{"compound": "Cs₂Ge₂Br₃I₃", "space_group": "Cm, #8", "system": "-2.4% biaxial strain parallel to (001)", "method": "PET-OMat-S (machine-learned potential)", "atomic volume [A^3/atom]": 41.5}